{"formula": "orthorhombic CaMoO3", "xc": "r2SCAN+U", "net spin moment [μB/atom]": 0.00}
{"formula": "α-NaFeO2-type SrHfN2", "sg": "R-3m", "xc": "r2SCAN+rVV10", "net spin moment [μB/atom]": 0.00}